Calculated properties

According to r²SCAN, Ba2Pt6SiP (space group #166) has an average interband ε₂ between 800 and 2500 nm of 28.